DFT results

a Ga dangling bond (backed by two As and one O) near the interface of Al2O3 on cation-terminated In0.5Ga0.5As(001), 0.5 Å into the In0.5Ga0.5As from interface 1, the upper cation-terminated (001) face of In0.5Ga0.5As against Al2O3, total charge +1, reaction: Ga-H → bare Ga + H in a nearby bond by HSE06 (remark: one path at one site in one model; the bonds that change differ from those named; not checked against measurements) => energy of the final state relative to the neutral passivated site alone and a hole at the valence edge of In0.5Ga0.5As 0.55 eV